First-principles data

crystal, symmetry, case, theory, total magnetic moment per atom [Bohr magnetons per atom]
CoPt2Cu3, No. 47, biaxially strained by +0.5% in the (001) plane, DFT (PBEsol), 0.40